Calculated properties

With PET-OMat-S (machine-learned potential), we obtain for Br$_{2}$Cl$_{4}$Cs$_{2}$Sn [I4/mmm] (remark: doubtful: the cell and its end members may not have kept one structure) an excess enthalpy over a mechanical mixture of Fm-3m Cs$_{2}$SnCl$_{6}$ and Fm-3m Cs$_{2}$SnBr$_{6}$ of 2.487 meV/atom.